First-principles data

Crystal; Functional; Remark; Activation energy for migration of the Cl–vacancy pair on Cu sites along [1-10] [eV]; Activation energy for migration of the Cl–vacancy pair on Cu sites along [11-6] [eV]; Energy barrier for Cl interstitial or interstitialcy migration along [1-10] [eV]; Energy barrier for Cl interstitial or interstitialcy migration along [11-6] [eV]
Cl diffusion along the Σ19 (331)[1-10] symmetric tilt grain boundary in fcc Cu; DFT (r2SCAN); this method missed its lab check; 0.81; 0.94; 0.24; 0.94